Calculations on an O atom (bonded to 1 H at 0.97 Å and 3 Hf at 2.19 to 2.37 Å; bonded to the added H; 1.1 Å into the amorphous HfO2 from the SiO2/HfO2 interface nearest the channel's lower face) at interstitial H (charge +1; 1.2 Å into the amorphous HfO2 from the SiO2/HfO2 interface nearest the channel's lower face) in a stack of film of HfO2 on SiO2-covered Si(110) with r2SCAN ΔSCF on HSE06 geometries (remark: atoms' shifts narrowly missed their lab check; one small model of the interface; a final state kept from drawing electrons into an empty level) yield a core-level O 1s binding-energy shift (relative to the same atom without the defect) of 2.60 eV.

With PBEsol ΔSCF on r2SCAN geometries, we obtain for a nearest-neighbor V_La–Hf_La pair in A-type lanthanum oxide (charge 0, on the O site with 4 La at 2.37 to 2.45 Å, atom: O with 1 O at 1.49 Å, 1 Hf at 2.23 Å and 2 La at 2.50 to 2.58 Å, part of the defect) (remark: such values missed their lab check) a core-level O 1s binding-energy shift (relative to the mean over O's sites in the perfect crystal) of 2.94 eV.

Calculations on an O atom (bonded to H and C, and to Hf of the surface; donating an H bond to O) of intact adsorbed MeOH on hydroxylated monoclinic HfO2(001), with 7.6 bridging OH per nm² (coverage 0.95 per nm²) with PBEsol ΔSCF on r2SCAN+rVV10 geometries (remark: not checked against measurements) yield a core-level O 1s binding-energy shift (relative to O bonded to H and C in gaseous MeOH) of -0.44 eV.

Calculations on an O atom (neighbours Ga at 1.86 Å (which has 4 O), Ga at 1.89 Å (4 O), Zn at 1.97 Å (4 O)) in non-crystalline Ga-Zn oxide of metal composition Ga:Zn = 1:1 (defect-free, melt-quenched sample 8) with LAK ΔSCF on r2SCAN geometries (remark: not checked against measurements; a learned potential made the glass) yield a core-level O 1s binding-energy shift (relative to its element's mean in the defect-free film) of 0.41 eV.

Calculations on a nearest-neighbor H_i–Hf_Ga pair in β-gallium oxide (charge 0, on the Ga site with 6 O at 1.94 to 2.07 Å, atom: O with 3 Ga at 1.87 to 1.88 Å, 2.3 Å from the defect) with PBEsol ΔSCF on r2SCAN geometries (remark: such values missed their lab check) yield a core-level O 1s binding-energy shift (relative to the same site in the perfect crystal) of -0.44 eV and a core-level O 1s binding-energy shift (relative to the mean over O's sites in the perfect crystal) of -0.33 eV.

Calculations on an O atom (bonded to 1 Ge at 1.65 Å; 0.0 Å from the defect's centre; 5.1 Å into the amorphous GeO2 from the interface) at an O dangling bond (backed by one Ge) (charge -1; 5.1 Å into the amorphous GeO2 from the interface) in a stack of GeO2 on (001)-oriented Ge with PBEsol ΔSCF on HSE06 geometries (remark: atoms' shifts narrowly missed their lab check; one small model of the interface) yield a core-level O 1s binding-energy shift (relative to the same atom without the defect) of -4.18 eV, an initial-state part of the O 1s shift (relative to the same atom without the defect) of -2.99 eV and a final-state (screening) part of the O 1s shift (relative to the same atom without the defect) of -1.19 eV.

With RPBE ΔSCF on r2SCAN+rVV10 geometries, we obtain for an O atom (bonded to 3 Co of the surface) of reacted SOCl2 (split into S (on Co), O (on Co) and 2 × Cl (on Co)) on clean Co(0001) surface (areal coverage of 1.19 per square nanometer) (remark: not checked against measurements; other products may be lower) a core-level O 1s binding-energy shift (relative to O bonded to S in gaseous SOCl2, after adding the adsorbate-free surface's work function) of -4.79 eV.

Calculations on an O atom (bonded to 2 Hf at 2.02 to 2.06 Å and 1 Mg at 2.06 Å; bonded to the added Mg; 4.5 Å into the monoclinic HfO2(010) from the electrode's outer plane) at Mg on Hf's site (3.2 Å into the monoclinic HfO2(010) from the electrode's outer plane) in a stack of monoclinic HfO2(010) between Mo(110) electrodes with 5.6 more O per nm² with r2SCAN ΔSCF (remark: atoms' shifts narrowly missed their lab check; one small model of the interface; the shift's zero is unsure by a few tenths of an eV) yield a core-level O 1s binding-energy shift (relative to the mean line 3 to 5.5 Å from the metal in the monoclinic HfO2(010) without the defect) of -0.77 eV.

With PBEsol ΔSCF on r2SCAN+rVV10 geometries, we obtain for an O atom (bonded to C, and to Al of the surface; accepting an H bond from O) of intact adsorbed 2,2,6,6-tetramethyl-3,5-heptanedione (enol) on amorphous Al2O3 with 7.2 OH groups/nm² (areal coverage of 0.45 per square nanometer) (remark: not checked against measurements; one small patch, and a learned potential made the glass; the surface is metastable, as it has a lower form) a core-level O 1s binding-energy shift (relative to O bonded to C in gaseous Hthd) of 0.50 eV.

Calculations on an O atom (neighbours Zn at 1.83 Å (which has 3 O), Zn at 1.96 Å (4 O), Zn at 2.02 Å (4 O), In at 2.40 Å (6 O); 2.82 Å from the defect) at an O vacancy (charge +2; the missing O was bonded to 1 Ga and 3 Zn; nearest metals Zn at 2.2 Å, Ga at 2.2 Å, Zn at 2.2 Å, Zn at 2.6 Å and Ga at 3.2 Å) in amorphous phase of In-Ga-Zn-O with 2:1:3 cation stoichiometry with HSE06 ΔSCF on r2SCAN geometries (remark: not checked against measurements; a learned potential made the glass; includes a lasting rearrangement of the glass; without the cell's charged background, about 0.2 eV higher per unit of positive charge) yield a core-level O 1s binding-energy shift (relative to its element's mean in the defect-free film) of 0.64 eV.

Calculations on an O atom (bonded to 1 Si at 1.64 Å and 2 Hf at 2.26 to 2.33 Å; 2.6 Å from the defect's centre; 1.0 Å into the amorphous HfO2 from the interface) at interstitial H (charge -1; 1.5 Å into the amorphous SiO2 from the interface) in a stack of amorphous SiO2 with an amorphous HfO2 overlayer with HSE06 ΔSCF (remark: atoms' shifts narrowly missed their lab check; one small model of the interface) yield a core-level O 1s binding-energy shift (relative to the same atom without the defect) of -0.05 eV.

Calculations on an O atom (neighbours In at 2.12 Å (which has 5 O), In at 2.16 Å (5 O), In at 2.20 Å (6 O), In at 2.24 Å (5 O); 2.73 Å from the defect) at an O vacancy holding one H (charge -1; as H on metal; the missing O was bonded to 4 In; nearest metals In at 2.1 Å, In at 2.1 Å, In at 2.5 Å, In at 2.6 Å and In at 2.8 Å) in amorphous phase of In-Ga-Zn-O with 3:1:1 cation stoichiometry with HSE06 ΔSCF on r2SCAN geometries (remark: not checked against measurements; a learned potential made the glass; it may ionize in a larger cell; metals trap two of the electrons, and in HSE06 such forms are almost never as stable as charge +1; without the cell's charged background, about 0.2 eV higher per unit of positive charge) yield a core-level O 1s binding-energy shift (relative to its element's mean in the defect-free film) of -0.59 eV.

Calculations on an O atom (bonded to 2 Al at 1.85 to 1.90 Å and 1 Ga at 1.92 Å; 4.5 Å from the defect's centre; 0.8 Å into the amorphous Al2O3 from the interface at the Ga face (0001) of GaN) at an N vacancy (charge +1; 1.5 Å into the GaN from the interface at the Ga face (0001) of GaN) in a stack of Al2O3/GaN(0001) with HSE06 ΔSCF (remark: atoms' shifts narrowly missed their lab check; one small model of the interface; the glass has partly ordered; includes a wider rearrangement of the stack; atoms move off their sites) yield a core-level O 1s binding-energy shift (relative to the mean line inside the amorphous Al2O3 without the defect) of -0.89 eV.

Calculations on an O atom (bonded to 1 Zn at 1.97 Å and 2 Hf at 2.00 to 2.18 Å; 3.5 Å from the defect's centre; 1.2 Å into the amorphous HfO2 from the interface) at an O vacancy (charge 0; 2.0 Å into the amorphous InGaZn4O7 from the interface) in a stack of amorphous InGaZn4O7 with an amorphous HfO2 overlayer with PBEsol ΔSCF on HSE06 geometries (remark: atoms' shifts narrowly missed their lab check; one small model of the interface; includes a wider rearrangement of the stack; atoms move off their sites) yield a core-level O 1s binding-energy shift (relative to the mean line inside the amorphous HfO2 without the defect) of 0.08 eV, an initial-state part of the O 1s shift (relative to the mean line inside the amorphous HfO2 without the defect) of 0.22 eV and a final-state (screening) part of the O 1s shift (relative to the mean line inside the amorphous HfO2 without the defect) of -0.14 eV.

With LAK ΔSCF on r2SCAN geometries, we obtain for an O atom (neighbours Ga at 1.82 Å (which has 4 O), In at 2.12 Å (6 O), In at 2.19 Å (5 O)) in amorphous phase of In-Ga-Zn-O with 1:2:1 cation stoichiometry (defect-free, melt-quenched sample 8) (remark: not checked against measurements; a learned potential made the glass) a core-level O 1s binding-energy shift (relative to its element's mean in the defect-free film) of -0.52 eV.

With LAK ΔSCF on r2SCAN geometries, we obtain for an O atom (neighbours Ga at 1.90 Å (which has 3 O), In at 2.19 Å (6 O), In at 2.30 Å (6 O), In at 2.34 Å (5 O); 2.59 Å from the defect) at an O vacancy holding one H (charge +1; as H on metal; the missing O was bonded to 2 In and 1 Ga; nearest metals Ga at 1.9 Å, In at 2.1 Å, In at 2.2 Å, In at 3.4 Å and In at 3.6 Å) in amorphous In-Ga oxide (In:Ga = 2:1) (remark: not checked against measurements; a learned potential made the glass; without the cell's charged background, about 0.2 eV higher per unit of positive charge) a core-level O 1s binding-energy shift (relative to its element's mean in the defect-free film) of 0.61 eV.

Calculations on an O atom (bonded to 3 Ga at 1.88 to 1.91 Å; 2.7 Å from the defect's centre; 1.0 Å into the β-Ga2O3 from the interface) at interstitial H (charge -1; 1.1 Å into the amorphous Al2O3 from the interface) in a stack of a-Al2O3 on (-201)-oriented β-Ga2O3 with HSE06 ΔSCF (remark: atoms' shifts narrowly missed their lab check; one small model of the interface; the glass has partly ordered) yield a core-level O 1s binding-energy shift (relative to the mean line inside the β-Ga2O3 without the defect) of -0.91 eV.

With PBEsol ΔSCF on r2SCAN geometries, we obtain for a nearest-neighbor V_Y–Zr_Y pair in cubic yttrium oxide (Ia-3, cubic) (charge -2, on the Y site with 6 O at 2.28 Å and the Y site with 6 O at 2.25 to 2.33 Å, atom: O with 1 Zr at 2.08 Å and 2 Y at 2.18 to 2.19 Å, 2.1 Å from the defect) (remark: such values missed their lab check) a core-level O 1s binding-energy shift (relative to the perfect crystal) of -0.77 eV.

With PBEsol ΔSCF on HSE06 geometries, we obtain for an O atom (bonded to 3 Al at 1.76 to 1.87 Å; 3.2 Å from the defect's centre; 5.0 Å into the amorphous Al2O3 from the interface) at an O vacancy (charge 0; 2.8 Å into the amorphous Al2O3 from the interface) in a stack of Al2O3/In0.5Ga0.5As(001) stack (As-terminated substrate) (remark: atoms' shifts narrowly missed their lab check; one small model of the interface; the alloy is an ordered stand-in; not converged with the cell's size) a core-level O 1s binding-energy shift (relative to the mean line inside the amorphous Al2O3 without the defect) of -0.44 eV and an initial-state part of the O 1s shift (relative to the mean line inside the amorphous Al2O3 without the defect) of -0.34 eV.

With LAK ΔSCF on r2SCAN geometries, we obtain for an added O atom (bonded to 1 Hf at 1.97 Å and 3 Ti at 2.01 to 2.09 Å; 0.9 Å outside the electrode's outer plane) at interstitial O (0.9 Å outside the electrode's outer plane) in a stack of monoclinic HfO2(001) between TiN(111) electrodes (remark: atoms' shifts narrowly missed their lab check; one small model of the interface; the shift's zero is unsure by a few tenths of an eV) a core-level O 1s binding-energy shift (relative to the mean line 3 to 5.5 Å from the metal in the monoclinic HfO2(001) without the defect) of -0.26 eV.

Calculations on an O atom (bonded to 3 Al at 1.82 to 2.15 Å; 4.8 Å from the defect's centre; 6.5 Å into the amorphous Al2O3 from the interface) at an O vacancy (charge 0; 3.8 Å into the amorphous Al2O3 from the interface) in a stack of Al2O3 on (001)-oriented Si with HSE06 ΔSCF (remark: atoms' shifts narrowly missed their lab check; one small model of the interface; includes a wider rearrangement of the stack; not converged with the cell's size) yield a core-level O 1s binding-energy shift (relative to the same atom without the defect) of 1.16 eV.

With PBEsol ΔSCF on r2SCAN geometries, we obtain for a Pt_Hf center in HZO (Pc, monoclinic) (polar orthorhombic phase, Hf and Zr in alternate (001) planes, charge -4, atom: O with 1 Pt at 2.03 Å, 2 Zr at 2.06 to 2.57 Å, 1 Hf at 2.10 Å and 2 O at 2.52 to 2.53 Å, 2.0 Å from the defect) (remark: such values missed their lab check) a core-level O 1s binding-energy shift (relative to the same site in the perfect crystal) of -0.31 eV and a core-level O 1s binding-energy shift (relative to the mean over O's sites in the perfect crystal) of -0.53 eV.

With LAK ΔSCF on r2SCAN geometries, we obtain for an O atom (neighbours In at 2.10 Å (which has 5 O), In at 2.18 Å (5 O), In at 2.35 Å (5 O), In at 2.38 Å (5 O); 2.6 Å from the defect) at an O vacancy holding two H (charge 0; as two H on metals; the missing O was bonded to 4 In; nearest metals In at 2.2 Å, In at 2.2 Å, In at 2.2 Å, In at 2.4 Å and In at 3.7 Å) in amorphous In-Ga oxide (In:Ga = 3:1) (remark: not checked against measurements; a learned potential made the glass) a core-level O 1s binding-energy shift (relative to its element's mean in the defect-free film) of -0.08 eV.

With PBEsol ΔSCF on HSE06 geometries, we obtain for an O atom (bonded to 2 Si at 1.64 to 1.66 Å with an angle of 131°; 5.0 Å from the defect's centre; 1.5 Å into the amorphous SiO2 from the interface) at interstitial H (charge +1; 0.3 Å into the β-Ga2O3 from the interface) in a stack of amorphous SiO2 on β-Ga2O3(-201) (remark: atoms' shifts narrowly missed their lab check; one small model of the interface; a lower structure may be missing) a core-level O 1s binding-energy shift (relative to the same atom without the defect) of 0.26 eV, an initial-state part of the O 1s shift (relative to the same atom without the defect) of 0.28 eV and a final-state (screening) part of the O 1s shift (relative to the same atom without the defect) of -0.02 eV.